First-principles data

With r2SCAN+rVV10, we obtain for Cs3AsO3S (space group No. 11) a 2p-projected electron count per O site in the occupied bands of 5.1, a centroid of the occupied O 2p PDOS (E_VBM = 0) of -1.75 eV, a 3p-projected electron count per S site in the occupied bands of 5.0 and a centroid of the occupied S 3p PDOS (E_VBM = 0) of -0.82 eV.